DFT results

compound & symmetry & case & functional & density of states within about 0.4 eV of the Fermi level [states/eV per atom] \\
\hline
Ba$_6$O$_5$F & C2/m & N substituting for O (site 3 of 3), substitution level 1/15 & r²SCAN & 0.153 \\